Computed values

With a mean-field microkinetic model on RPBE//rev-vdW-DF2 (worse than guessing on published processes), we obtain for thermal rhodium ALD on Rh(111) (pulse sequence: CpRh(CH2=CHCH=CH2) → NH3 → H2) (doses: 10 Pa for 2 s then 100 Pa for 10 s then 100 Pa for 10 s, with 5 s purges) (remark: this model missed its lab check; the precursor already loosens a ligand as it lands; the model has no sink for the precursor's carbon, so any that stays limits growth; self-limited growth, with solid C favoured) a net areal density of Rh atoms added per cycle at 300 °C of 0.17 atoms/nm² and a net areal density of Rh atoms added per cycle at 400 °C of 0.53 atoms/nm².